With HISS, we obtain for O vacancy with 2 added H atoms near the amorphous HfO2/amorphous In2O3 interface (2.4 Å into the amorphous In2O3 from interface 1) (remark: one site in one model; the glass itself may hold the carrier; the passivant doesn't stay bonded at the defect; a nearby site is lower; a lower state of another sort isn't counted; the same calculation in HSE06 missed its lab check) an ε(+4/+2) − E_VBM, a-In2O3 of 2.73 eV.